1. Hf6C5O (space group C2/m), (010) surface, 4.9 Å film: r²SCAN E_vac − EF 3.86 eV
2. TiNbVIr(110) surface (space group F-43m), film thickness 13.1 Å: r²SCAN E_vac − EF 4.42 eV
3. Pt6Ag5 (space group C2/m), (100) surface, 7.4 Å film: HSE (remark: doubtful: the k-mesh, or the interpolation on it, may be too coarse) E_vac − EF 5.29 eV
4. TbRh2Ge2(100) surface (space group I4/mmm), film thickness 8.2 Å: GGA-PBEsol E_vac − EF 4.16 eV
5. HfAu2Zn(110) surface (space group Fm-3m), film thickness 6.9 Å: r²SCAN E_vac − EF 4.21 eV
6. Y3MnAl3Ge2(10-10) surface (space group P-62m), film thickness 6.0 Å: HSE (remark: not the ground state; doubtful) E_vac − EF 3.07 eV
7. WCoPt2(100) surface (space group I4/mmm), film thickness 3.8 Å: r2SCAN+rVV10 E_vac − EF 5.19 eV
8. Ti2CrCN2(010) surface (space group Immm), film thickness 8.3 Å: r²SCAN E_vac − EF 3.57 eV
9. Ca4Mg(110) surface (space group I4/m), film thickness 20.3 Å: GGA-PBEsol E_vac − EF 2.92 eV
10. MoRh5Ga4 (space group P4/mmm), (101) surface, 11.3 Å film: r2SCAN+rVV10 E_vac − EF 4.05 eV
11. RuCu2Al3(110) surface (space group P4/mmm), film thickness 12.8 Å: HSE E_vac − EF 4.69 eV
12. Cu4Al, (110) thin film, approx. thickness: 12 Å, orientation: {210} (parent cubic basis), substitution: Ni for outermost Cu: HISS E_vac − EF 4.45 eV
13. InGaTe, (11-20) film, about 8 Å thick: HSE (remark: doubtful: this k-mesh is coarse for a metal) E_vac − EF 3.91 eV
14. TaNbCrFe(110) surface (space group P4mm), film thickness 4.3 Å: HSE E_vac − EF 4.51 eV
15. RuSnSe (space group P21/c), (010) surface, 9.4 Å film: HSE E_vac − EF 4.60 eV
16. YFe4Ge2, (100) thin film, roughly 7 Å in thickness, outermost Ge sites occupied by Pb: HSE (remark: doubtful) E_vac − EF 4.55 eV
17. YSc2Ni3(110) surface (space group P4/mmm), film thickness 4.5 Å: LDA E_vac − EF 3.23 eV
18. Ti3Cu4Si2(10-10) surface (space group P-62m), film thickness 10.5 Å: GGA-PBEsol E_vac − EF 3.72 eV
19. Pd3Au4(010) surface (space group Immm), film thickness 7.9 Å: optB88-vdW E_vac − EF 5.55 eV
20. MnCo5Ga6(001) surface (space group Immm), film thickness 6.0 Å: GGA-PBEsol E_vac − EF 4.84 eV
21. TaCo2B4(001) surface (space group Immm), film thickness 18.5 Å: HISS E_vac − EF 5.49 eV
22. Ti4GaGeN2(11-20) surface (space group P-6m2), film thickness 6.0 Å: r²SCAN E_vac − EF 3.53 eV
23. BaVS3(110) surface (space group Cmc2_1), film thickness 23.0 Å: GGA-PBEsol E_vac − EF 3.44 eV
24. Zr8C3N2(110) surface (space group C2/m), film thickness 5.6 Å: HISS E_vac − EF 3.20 eV